The reaction Si-CH3 + H2O → Si-OH + CH4 of one molecule with one Si-CH3 bond in amorphous hydrogenated silicon carbonitride (a-SiCN:H) containing 39 at.% hydrogen (Si36N22C28H54 model) (scission of one 1.85 Å bond chosen for its low-energy product, with 2 N and 2 C around the attacked silicon and 3 H and 1 Si around the leaving carbon, whose other bonds lie 108°, 110° and 114° from it) was studied in r2SCAN on r2SCAN+rVV10 geometries (remark: not checked against measurements; the glass is a bond-switching model), where its energy of the pre-reaction complex relative to the gas-phase molecule and the bare glass equals -0.28 eV.